DFT results

formula & symmetry & case & functional & result \\
\hline
disilicon dinitride oxide & Cmc2$_{1}$ & -2.4% biaxial strain in the (001) plane & DFT (r2SCAN) & E$_{strained}$ − E$_{unstrained}$ 13.82 meV per atom; mean in-plane stress (negative in compression) -7.578 GPa \\
PtNi & R$\bar{3}$m & +2% biaxial strain in the (0001) plane, other dimensions held & MEAM (force field) & E$_{strained}$ − E$_{unstrained}$ 17.12 meV per atom; mean in-plane stress (negative in compression) 9.749 GPa \\
Ni$_{3}$Co$_{3}$FeMn & P4mm & +2% uniaxial strain along [110] & PET-OMat-S (machine-learned potential) & E$_{strained}$ − E$_{unstrained}$ 2.762 meV per atom; uniaxial stress (tension positive) 3.809 GPa \\
rock-salt magnesium monosulfide & Fm$\bar{3}$m & +1% biaxial strain in the (001) plane & PET-OMAD-S (machine-learned potential) & E$_{strained}$ − E$_{unstrained}$ 1.662 meV per atom; mean in-plane stress (negative in compression) 1.485 GPa \\
HfSiC$_{2}$ & P6$_{3}$mc & +1.6% biaxial strain in the (0001) plane, other dimensions held & PET-MAD-S 1.6 (machine-learned potential) & E$_{strained}$ − E$_{unstrained}$ 7.595 meV per atom; mean in-plane stress (negative in compression) 5.610 GPa \\
InGaPSb & Pmm2 & -1.2% biaxial strain in the (100) plane & DFT (PBEsol) & E$_{strained}$ − E$_{unstrained}$ 3.060 meV per atom; mean in-plane stress (negative in compression) -1.484 GPa \\
hcp cobalt metal & P6$_{3}$/mmc & +1.6% biaxial strain in the (0001) plane, other dimensions held & PET-OMat-S (machine-learned potential) & E$_{strained}$ − E$_{unstrained}$ 6.972 meV per atom; mean in-plane stress (negative in compression) 6.359 GPa \\
Al$_{3}$AsSb$_{2}$ & P3m1 & +3% biaxial strain in the (11-20) plane & PET-MAD-S 1.6+D3(BJ) (machine-learned potential) & E$_{strained}$ − E$_{unstrained}$ 16.80 meV per atom; mean in-plane stress (negative in compression) 3.311 GPa \\
In3GaSe4 & P3m1 & +2% biaxial strain in the (0001) plane, other dimensions held & PET-OMAD-S+D3(BJ) (machine-learned potential) & E$_{strained}$ − E$_{unstrained}$ 6.178 meV per atom; mean in-plane stress (negative in compression) 1.780 GPa \\
titanium(II) selenide & P6$_{3}$/mmc & -2.4% biaxial strain in the (0001) plane & SevenNet-l3i5 (machine-learned potential) & E$_{strained}$ − E$_{unstrained}$ 12.81 meV per atom; mean in-plane stress (negative in compression) -5.483 GPa \\
Sn$_{4}$SSe$_{2}$Te & Pmm2 & +1% biaxial strain in the (001) plane & DFT (LDA) & E$_{strained}$ − E$_{unstrained}$ 1.768 meV per atom; mean in-plane stress (negative in compression) 1.043 GPa \\
ordered AlSe$_{0.5}$S$_{0.5}$ & P$\bar{6}$m2 & +1.6% biaxial strain in the (0001) plane, other dimensions held & r²SCAN+D4 & E$_{strained}$ − E$_{unstrained}$ 4.948 meV per atom; mean in-plane stress (negative in compression) 2.099 GPa \\
WSSe & - & sheet, +2.4% biaxial strain in its plane & Stillinger-Weber (force field) & E$_{strained}$ − E$_{unstrained}$ 15.50 meV per atom; mean normal membrane stress (tension positive) 3.292 N/m \\
SnCs$_{2}$Br$_{3}$I$_{3}$ & Fmm2 & +1.5% biaxial strain in the (001) plane & DFT (PBE) & E$_{strained}$ − E$_{unstrained}$ 0.537 meV per atom; mean in-plane stress (negative in compression) 0.140 GPa \\
gamma′-Ni$_{2}$Fe$_{2}$N & - & -2.4% biaxial strain in the (001) plane & MACE-MPA-0 (machine-learned potential) & E$_{strained}$ − E$_{unstrained}$ 9.201 meV per atom; mean in-plane stress (negative in compression) -6.425 GPa \\
plumbous bromide & P4$_{2}$/mnm & +1% biaxial strain in the (001) plane & MACE-MPA-0+D3(BJ) (machine-learned potential) & E$_{strained}$ − E$_{unstrained}$ 0.598 meV per atom; mean in-plane stress (negative in compression) 0.254 GPa \\
CdZn$_{3}$S$_{2}$SeTe & Cm & +0.5% biaxial strain in the (001) plane & PET-OMAD-S (machine-learned potential) & E$_{strained}$ − E$_{unstrained}$ 0.332 meV per atom; mean in-plane stress (negative in compression) 0.472 GPa \\
ordered MgS$_{0.5}$Se$_{0.5}$ & P$\bar{4}$m2 & +0.8% uniaxial strain along [001] & DFT (PBEsol) & E$_{strained}$ − E$_{unstrained}$ 0.119 meV per atom; uniaxial stress (tension positive) 0.205 GPa \\
10H-carborundum & P3m1 & +2.4% biaxial strain in the (0001) plane & MEAM (force field) & E$_{strained}$ − E$_{unstrained}$ 21.76 meV per atom; mean in-plane stress (negative in compression) 13.52 GPa \\
Mo$_{2}$ReTaP$_{4}$ & Pmm2 & +2% biaxial strain in the (001) plane & PET-MAD-S 1.6 (machine-learned potential) & E$_{strained}$ − E$_{unstrained}$ 14.23 meV per atom; mean in-plane stress (negative in compression) 7.684 GPa \\
ZrZn$_{3}$Cs$_{2}$F$_{12}$ & R$\bar{3}$m & +3.6% biaxial strain in the (0001) plane, other dimensions held & DFT (LDA) & E$_{strained}$ − E$_{unstrained}$ 15.51 meV per atom; mean in-plane stress (negative in compression) 4.083 GPa \\
NaHZnP2O7 & P-1 & +1.5% uniaxial strain along [100] & SevenNet-l3i5 (machine-learned potential) & E$_{strained}$ − E$_{unstrained}$ 0.440 meV per atom; uniaxial stress (tension positive) 0.795 GPa \\
CdMgSc$_{6}$C$_{2}$ & Fm$\bar{3}$m & +3% biaxial strain in the (001) plane, other dimensions held & MACE-MPA-0 (machine-learned potential) & E$_{strained}$ − E$_{unstrained}$ 20.03 meV per atom; mean in-plane stress (negative in compression) 5.218 GPa \\
PtSSe & - & freestanding sheet, +4.8% biaxial strain in its plane & GFN1-xTB (tight binding) & E$_{strained}$ − E$_{unstrained}$ 38.83 meV per atom; mean normal membrane stress (tension positive) 3.128 N/m \\